First-principles data

dinickel germanide (Ni2Ge) [P6_3/mmc, no. 194] was studied in DFT-PBEsol, where its unit cell dimension a equals 3.972 Å, its c-axis lattice parameter equals 5.007 Å, its density ρ equals 9.223 g/cc, its average nearest-neighbor distance equals 2.363 Å and its shortest interatomic contact equals 2.293 Å. Experimentally, it has a = 3.96 Å (NiAs type).
ScYN2 [C2/m, no. 12] was studied in DFT-PBEsol, where its unit cell dimension a equals 10.95 Å, its cell parameter along the b axis equals 3.304 Å, its c-axis lattice parameter equals 5.739 Å, its density ρ equals 5.262 g/cc, its average nearest-neighbor distance equals 2.283 Å and its β (conventional cell) equals 100.1 °.
Within DFT-PBEsol, Ga2NP [P3m1, no. 156] is found to have a unit cell dimension a of 3.502 Å and a c-axis lattice parameter of 5.841 Å.
B2 cobalt monoaluminide [Pm-3m, no. 221] was studied in DFT-PBEsol, where its unit cell dimension a equals 2.830 Å, its density ρ equals 6.295 g/cc, its average nearest-neighbor distance equals 2.451 Å and its shortest interatomic contact equals 2.451 Å. Experiment gives it a = 2.854 Å (β) and a density of 6.07 g/cm³ (pycnometric).
Within DFT-PBEsol, Se_P (site 2 of 4) in Al6P4AsSb [Cm, no. 8] (substituted fraction x = 1/12) is found to have a unit cell dimension a of 14.72 Å, a cell parameter along the b axis of 4.005 Å, a c-axis lattice parameter of 9.435 Å, an average bond length at the dopant site (4 nearest neighbors) of 2.539 Å and a change in average atomic volume of 0.664 %.
Si_P in a sheet of elemental phosphorus (P) (substituted fraction x = 1/32) was studied in DFT-r2SCAN, where its unit cell dimension a equals 3.283 Å, its thickness t measured between outermost atomic centres equals 1.349 Å, its average bond length at the dopant site (3 nearest neighbors) equals 2.246 Å and its per-atom area change ΔA/A0 equals 0.918 %.
Within DFT-PBEsol, TiSiC2 [P6_3mc, no. 186] is found to have a unit cell dimension a of 3.221 Å and a c-axis lattice parameter of 10.29 Å.
Within DFT-r2SCAN, P substituting for Te in antifluorite Rb2Te [Fm-3m] (1 in 8) is found to have a unit cell dimension a of 8.508 Å, an average bond length at the dopant site (8 nearest neighbors) of 3.599 Å and a change in average atomic volume of -1.634 %.
Mo2Nb [Fmmm, no. 69] was studied in DFT-PBEsol, where its unit cell dimension a equals 3.166 Å, its cell parameter along the b axis equals 4.507 Å, its c-axis lattice parameter equals 13.39 Å, its density ρ equals 9.899 g/cc, its average nearest-neighbor distance equals 2.700 Å and its shortest interatomic contact equals 2.673 Å.
Pb_Sc in magnesium scandium sulfide (MgSc2S4) [I4_1/amd, no. 141] (substituted fraction x = 1/8) was studied in DFT-PBEsol, where its unit cell dimension a equals 7.527 Å, its c-axis lattice parameter equals 10.69 Å, its average bond length at the dopant site (6 nearest neighbors) equals 2.754 Å and its change in average atomic volume equals 2.159 %.
Al_Sn in ordered Sn0.5Ge0.5Se2 [I-4, no. 82] (20% Al-doped) was studied in DFT-PBEsol, where its unit cell dimension a equals 5.663 Å, its c-axis lattice parameter equals 10.21 Å, its average bond length at the dopant site (4 nearest neighbors) equals 2.407 Å and its change in average atomic volume equals -4.098 %.
Within DFT-r2SCAN, NbZr2N3 [P-3m1, no. 164] is found to have a unit cell dimension a of 6.404 Å and a c-axis lattice parameter of 7.832 Å.
Within DFT-PBEsol, Cu5W [P6_322, no. 182] is found to have a unit cell dimension a of 4.451 Å, a c-axis lattice parameter of 8.540 Å, a density ρ of 11.37 g/cc, an average nearest-neighbor distance of 2.556 Å and a shortest interatomic contact of 2.542 Å.
Ge3Si2C [P3m1, no. 156] was studied in DFT-r2SCAN, where its unit cell dimension a equals 3.686 Å and its c-axis lattice parameter equals 9.182 Å.
Within DFT-PBE, Al2Ni [P2_1/m, no. 11] is found to have a unit cell dimension a of 4.462 Å, a cell parameter along the b axis of 2.805 Å, a c-axis lattice parameter of 6.576 Å, a density ρ of 4.551 g/cc, an average nearest-neighbor distance of 2.500 Å and a β (conventional cell) of 92.54 °.
Te_Sb in zinc tin antimonide (ZnSnSb2) [I-42d, no. 122] (substituted fraction x = 1/16) was studied in DFT-r2SCAN (remark: doubtful: the k-mesh, or the interpolation on it, may be too coarse), where its unit cell dimension a equals 6.393 Å and its c-axis lattice parameter equals 12.54 Å.